At the r2SCAN level, a neutral Se vacancy in Fr2CdSe2 in Ibam (30-atom cell, from the pure elements) shows a defect formation enthalpy ΔHf of 3.10 eV.

According to r2SCAN, A15 Nb3Si has a density of states within about 0.4 eV of the Fermi energy of 1.031 states/eV per atom.

At the HSE06 level, the neutral Vac_Pb defect (next to 3 S and 3 Te) in Pb8S3SeTe4 in R-3m (periodic cell with 32 atoms) shows a theoretical widest band gap in the vicinity of the Fermi level of 1.103 eV and a theoretical energy of the lowest unoccupied state relative to the highest occupied state of 0.000 eV.

According to LDA, intermetallic Pd4AuIn(100) surface in C2/m (film 4.2 angstroms in thickness) has a density of states within about 0.2 eV of the Fermi energy of 0.824 states/eV per atom.

At the PET-OMat-S (machine-learned potential) level, intermetallic Pt8Al(100) surface in I4/mmm (film 8.3 angstroms in thickness) shows a surface energy γ of 1.95 J m-2.

According to mBEEF, a neutral Sc vacancy (site 1 of 3) in Sc5GaN6 in C2/m (36-atom cell, from the pure elements) (remark: doubtful: it includes the strain energy of another functional's geometry) has a defect formation enthalpy ΔHf of 9.77 eV.

At the LDA level, NpIr2Si2 (neptunium iridium silicide) in P4/nmm (remark: not the ground state) shows a density of states within about 0.4 eV of the Fermi energy of 1.730 states/eV per atom, a spin polarization P close to the Fermi level of 68.81 % and a maximum local spin moment of 3.285 μ_B.

At the BEEF-vdW level, the Se_F defect (2-fold site) in Rb2CrF5 (rubidium chromium fluoride) in P4/mmm (1/20 substitution) (remark: doubtful: the moment doesn't fit the electron count, so bands are partly filled on this k-mesh) shows a total spin magnetic moment of the cell of 0.714 μ_B and a maximum local spin moment of 2.788 μ_B.

According to r2SCAN, InGa3N3As(010) surface in Cm (film 7.0 angstroms in thickness) has an average nearest-neighbor distance ⟨dNN⟩ of 1.985 Å, a separation of the film's two opposite outermost atomic planes of 6.956 Å and a shortest interatomic distance of 1.854 Å.

According to r2SCAN+rVV10, intermetallic Zr2Ni3Ir in R-3m (remark: doubtful: it includes the strain energy of another functional's geometry) has a heat of formation of -0.57 eV atom⁻¹.

According to PBEsol, the Co_Ni defect in intermetallic YNi4Zn8 in C2/m (1/8 substitution) has an energy of substitution of 0.50 eV.

At the r2SCAN level, the (10-10) surface plane of Ag3AuSe2 (silver gold selenide) in R32 (film 4.2 angstroms in thickness) (remark: doubtful: it includes the strain energy of another functional's geometry) shows a surface energy γ of 0.23 J m-2.

According to HSE06, Lu substituting for Ta in Ta2VO6 in P42/mnm (1 in 8) (remark: not the ground state) has a theoretical energy of the lowest unoccupied state relative to the highest occupied state of 0.195 eV, a total spin magnetic moment of the cell of 10 μ_B and a maximum local spin moment of 2.199 μ_B.

According to LDA, CsCl-type CaCd has a density of states within about 0.4 eV of the Fermi energy of 0.685 states/eV per atom.

According to LDA, Cu2HgSiSe2Te2 in Aem2 (remark: doubtful: the gap is so narrow that the bands may be crossed or inverted) has a theoretical bandgap of 0.11 eV.

At the WC level, intermetallic Ni5Ru3 in Amm2 (remark: doubtful: it includes the strain energy of another functional's geometry) shows an enthalpy of mixing ΔH_mix with respect to pure P63/mmc ruthenium and P63/mmc nickel of 109.6 meV atom⁻¹.

According to r2SCAN, Ta substituting for Sc (8-fold site) in Sc5Si3 in P63/mcm (1 in 30) has a lattice constant a of 7.874 Å, a c of 5.802 Å, a ⟨d⟩ from the doped site to its 8 NNs of 2.772 Å and a relative change in volume per atom of -0.892 %.

According to r2SCAN, intermetallic Mg4Ni2PdCu in C2/m has a theoretical bandgap of 0.00 eV.

According to PET-OMat-S (machine-learned potential), the (110) surface of RuPtNi2 in P4/mmm (7.4 Å film) has a surface energy γ of 2.33 J m-2.

At the r2SCAN level, a neutral In vacancy in La3IrIn3Sn2 in P31m (27-atom cell, from the pure elements) shows a defect formation enthalpy ΔHf of 1.37 eV.

At the r2SCAN+rVV10 level, intermetallic MgCu5(10-10) surface in R32 (film 7.8 angstroms in thickness) shows a workfunction of 4.12 eV.

At the PBEsol level, BeCdSe2 (beryllium cadmium selenide) in I-42d shows a c33 of 80.40 GPa, a c44 of 38.02 GPa, a Poisson's ratio (Voigt–Reuss–Hill average) of 0.305, a polycrystalline longitudinal sound velocity of 4.398 km/s, a transverse elastic wave velocity in the polycrystal of 2.329 km/s and a Debye temperature (elastic) of 277.9 K.

At the LAK level, RuPtCoAl3 in P4mm shows a theoretical bandgap of 0.00 eV.

According to PBEsol, In substituting for Ta (7-fold site) in Ta3B4 in Immm (1 in 15) has an energy of substitution of 4.41 eV.